trigonal RbMgAsI6 (space group P312, No. 149) by r2SCAN+rVV10 => conduction-band effective mass 1.50 m_e